## amorphous SiO2 surface with an OH density of 4.1 nm⁻², etch step (*O)SiF3 + HF(g) + HF(g) → *OH + HF(g) + SiF4(g) (HF breaking the last Si-O back bond, with a second HF as the proton's relay; once the site has reacted with 1 HF), site with one Si atom initially bonded to three F (1.56, 1.57, 1.57 Å) and one O (1.59 Å), 1.45 nm² surface cell
HSE06-D3(BJ)//r2SCAN+rVV10 results
remark: not checked against measurements; one patch of a glass that a learned potential made; one site of one small amorphous model; the surface is metastable, as it has a lower form
total adsorption energy of both molecules before reaction, negative if bound: -1.24 eV
ΔE_rxn (separated reactants → separated products): -0.12 eV
final-state energy before desorption, relative to the separated reactants: -0.95 eV
energy to desorb both gaseous products: 0.83 eV